Calculated properties

rev-vdW-DF2 run on Al(CH3)3Cl* → Al(CH3)3* + Cl* step on a θ-CuAl2(101) slab with mixed Al/Cu termination (remark: this method puts whole depositions too far uphill) finished: reaction energy with each species adsorbed separately = -0.31 eV
PW6B95-D3(BJ)//ωB97X-D3(BJ) run on gas-phase ligand exchange BBr3 + Al(N(CH3)2)3 → BBr2N(CH3)2 + Al(N(CH3)2)2Br (remark: not checked against measurements) finished: H(TS) − ΣH(isolated starting reactants) at 298 K for step 2 of 2 on the singlet path = -183.2 kJ/mol